According to r2SCAN, UPd2Al3 (P6/mmm, #191) (remark: metallic, and in good metals electrons carry most of the heat) has a longitudinal wave velocity of 5.19 km/s, a shear-wave speed cs of 2.98 km/s, an average acoustic velocity of 3.31 km/s, a Debye temperature (ΘD) of 378 K and a minimum lattice thermal conductivity of 0.91 W m-1 K-1.